DFT results

compound  system  theory  remark  stable charge across the gap of InP [e]
interstitial H near the interface of HfO2 on In-terminated InP(001)  1.5 Å into the InP from interface 2, the lower cation-terminated (001) face of InP against HfO2, bonded to 1 P at charge +1, bonded to 1 P at charge -1  HISS  one site in one model; shallow levels aren't counted  1